DFT results

Within r²SCAN, CsZr2As3O12 (R-3c) is found to have a centroid of the Cs-projected phonon DOS of 57 cm-1, a centroid of the Zr-projected phonon DOS of 231 cm-1, a centroid of the As-projected phonon DOS of 343 cm-1 and a centroid of the O-projected phonon DOS of 445 cm-1. Within r²SCAN, Ti4C3N (Pm-3m) is found to have a centroid of the Ti-projected phonon DOS of 296 cm-1, a centroid of the C-projected phonon DOS of 601 cm-1 and a centroid of the N-projected phonon DOS of 518 cm-1. V(CO3)2 (P21/c) was studied in r2SCAN+U, where its centroid of the V-projected phonon DOS equals 310 cm-1, its centroid of the C-projected phonon DOS equals 984 cm-1 and its centroid of the O-projected phonon DOS equals 530 cm-1. hafnium iron ruthenium germanide (HfFeRuGe) (F-43m) was studied in r²SCAN, where its centroid of the Hf-projected phonon DOS equals 152 cm-1, its centroid of the Fe-projected phonon DOS equals 222 cm-1, its centroid of the Ru-projected phonon DOS equals 199 cm-1 and its centroid of the Ge-projected phonon DOS equals 180 cm-1. Within r2SCAN+U, La4NiCo3O12 (P-1) is found to have a centroid of the La-projected phonon DOS of 129 cm-1, a centroid of the Ni-projected phonon DOS of 250 cm-1, a centroid of the Co-projected phonon DOS of 302 cm-1 and a centroid of the O-projected phonon DOS of 389 cm-1. Within r2SCAN+rVV10, monoclinic InSe is found to have a centroid of the In-projected phonon DOS of 112 cm-1 and a centroid of the Se-projected phonon DOS of 141 cm-1. HgAg2GeTe3Se (Cm) was studied in r2SCAN+rVV10, where its arithmetic mean of the phonon frequencies equals 107 cm-1, its Debye temperature from the first moment of the phonon density of states equals 205 K, its width of the largest phonon bandgap equals 42 cm-1, its zero-point vibrational energy (ZPVE) equals 19.9 meV per atom and its isochoric specific heat capacity (298 K) equals 0.204 J g⁻¹ K⁻¹. Within r²SCAN, PbSbO2Cl (Cmcm) is found to have a centroid of the Pb-projected phonon DOS of 72 cm-1, a centroid of the Sb-projected phonon DOS of 162 cm-1, a centroid of the O-projected phonon DOS of 380 cm-1 and a centroid of the Cl-projected phonon DOS of 119 cm-1.